Computed values

W(110) (clean surface), bis(cyclopentadienyl)dihydridomolybdenum adsorbed on a full inhibitor layer of aniline (bound by aniline → C6H6N* + ½ H2; 2.0 per nm²), 1.48 nm² of surface per supercell by r2SCAN+rVV10 => nearest-neighbor distance from the molecule's H to surface W 1.88 Å, nearest-neighbor distance from the molecule's Mo to surface W 2.89 Å, height of the precursor's Mo relative to the undisturbed layer's topmost non-H atom 0.0 Å, total Bader charge of the adsorbed molecule -0.84 e